Simulation summary

crystal & space group & system & functional & remark & highest zone-center phonon [cm⁻¹] \\
\hline
Ga$_2$SeS & - & sheet & AM05 & without LO-TO splitting & 339 \\
trigonal Sc$_2$YN$_3$ & P$\bar{3}$m1 & - & PBE & without LO-TO splitting & 600 \\